DFT-r2SCAN run on Hf2 In1 N1 in P6₃/mmc (remark: metallic, and in good metals electrons carry most of the heat) finished: electronic contribution to the thermal conductivity at 300 K (Wiedemann–Franz law) = 31 W/mK, B/G = 1.62, longitudinal sound velocity = 4.86 km/s, transverse sound velocity = 2.83 km/s, average sound velocity = 3.14 km/s, characteristic Debye temperature Θ = 365 K, minimum lattice contribution to the thermal conductivity = 0.89 W/mK
DFT-r2SCAN run on C1 La1 N1 Ni1 in P4/nmm finished: magnitude of the N quadrupole coupling constant = 1.01 MHz, highest N NQR frequency = 0.756 MHz
DFT-r2SCAN run on Ag1 La1 O3 in R3̄c finished: imaginary part of the dielectric constant due to interband transitions at 0.5 eV = 23, imaginary part of the dielectric constant due to interband transitions at 0.75 eV = 9.8, imaginary part of the dielectric constant due to interband transitions at 1 eV = 11, imaginary part of the dielectric constant due to interband transitions at 1.25 eV = 11, imaginary part of the dielectric constant due to interband transitions at 1.5 eV = 8.7, imaginary part of the dielectric constant due to interband transitions at 2 eV = 3.4
DFT-r2SCAN run on Ge5 La3 in P6̄2c finished: electric field gradient V_zz at La = 1.96 ×10²¹ V/m², η of the EFG at La = 0.32, magnitude of the La quadrupole coupling constant = 9.76 MHz, highest La NQR frequency = 2.07 MHz
DFT-r2SCAN run on PtAuF6 in P-1 finished: C45 = 4.0 GPa, C46 = 6.1 GPa, C56 = 8.3 GPa
DFT-r2SCAN run on Fe1 Rh1 Zr4 in P4/mcc (remark: metallic, and in good metals electrons carry most of the heat) finished: B/G = 4.28, longitudinal sound velocity = 4.56 km/s, transverse sound velocity = 1.92 km/s, average sound velocity = 2.18 km/s, characteristic Debye temperature Θ = 241 K, minimum lattice contribution to the thermal conductivity = 0.65 W/mK
DFT-r2SCAN run on Ag2 La5 Ru2 in Cmce finished: E_f = -0.3 eV per atom
r2SCAN+rVV10 run on Cl8 Sr2 Tl1 Y1 in P2/m finished: electron effective mass = 8.20 m₀
DFT-r2SCAN run on Al1 Nb5 P2 in I4/mcm finished: imaginary part of the dielectric constant due to interband transitions at 3 eV = 15, imaginary part of the dielectric constant due to interband transitions at 5 eV = 11
DFT-r2SCAN run on Sr1 Zn4 in Cmcm (remark: metallic, and in good metals electrons carry most of the heat) finished: B/G = 2.28, longitudinal sound velocity = 3.90 km/s, transverse sound velocity = 2.05 km/s, average sound velocity = 2.29 km/s, characteristic Debye temperature Θ = 251 K, minimum lattice contribution to the thermal conductivity = 0.60 W/mK
r2SCAN+rVV10 run on Cs4Sn3Br10 in I4/mmm finished: conduction-band effective mass parallel to the ab plane = 0.17 m₀, m_e* along c = 12 m₀
DFT-r2SCAN run on Fe5 Ir1 Ti6 in Immm finished: Bader partial charge averaged over Ti sites = 1.30 e, Bader partial charge averaged over Fe sites = -1.13 e, Bader partial charge averaged over Ir sites = -2.20 e
DFT-r2SCAN run on Ce1 Ge4 Rh6 in P6̄m2 finished: Bader partial charge averaged over Ce sites = 1.60 e, Bader partial charge averaged over Rh sites = -0.45 e, Bader partial charge averaged over Ge sites = 0.27 e
DFT-r2SCAN run on Ag3 Au1 Zn4 in I4/mmm finished: reflectance (λ = 450 nm) = 61 %, reflectance (λ = 550 nm) = 70 %, reflectance (λ = 633 nm) = 76 %, reflectance (λ = 650 nm) = 78 %
r2SCAN+rVV10 shifted to the HSE06 gap run on Rb2NpPu2S6 in C2/m finished: theoretical blueshift of the absorption onset from the bandgap = 0.05 eV, energy at which direct absorption first reaches 10 per micrometre = 2.17 eV, optical absorption coefficient for vertical transitions at a wavelength of 589 nm = 5.0 per μm, η_max of an ideal 0.5 μm thick solar cell (direct transitions only) = 22.7 %
r2SCAN+U+rVV10 run on NiHfCl6 in P-31c finished: Bader partial charge averaged over Ni sites = 1.18 e, Bader partial charge averaged over Hf sites = 2.50 e, Bader partial charge averaged over Cl sites = -0.61 e